{"compound": "CsTiVF6", "space_group": "Imma", "method": "r²SCAN", "total magnetic moment per atom [μB/atom]": 0.44}
{"compound": "LiYSiO4", "space_group": "P21/c", "method": "r²SCAN", "mean atomic volume [Å^3/atom]": 11.8}